Calculations on SrRbCsSe$_2$O$_8$ (space group R3m) with SCAN (remark: doubtful: it includes the strain energy of another functional's geometry) yield an enthalpy of mixing ΔH$_{mix}$ from the R$\bar{3}$m end members Rb$_2$SrSe$_2$O$_8$ and Cs$_2$SrSe$_2$O$_8$ of 4.485 meV atom⁻¹.